First-principles data

1. ZnInGaO4 [R3m], W on Zn's site, ordered model, charge +4, no free-carrier scattering, 1e20 defects/cm³: PBEsol (partly with r²SCAN force constants) + T-matrix and Boltzmann transport (remark: the same calculation in r2SCAN missed its lab check on dopants that give free carriers; the defect's scattering is probably a little low; the real, disordered material conducts heat much less well) average phonon-defect relaxation rate 1/τ at 0.5 THz, force-constant change only 0.079 ns⁻¹, average phonon-defect relaxation rate 1/τ at 1 THz, force-constant change only 1.6 ns⁻¹, average phonon-defect relaxation rate 1/τ at 2 THz, force-constant change only 100 ns⁻¹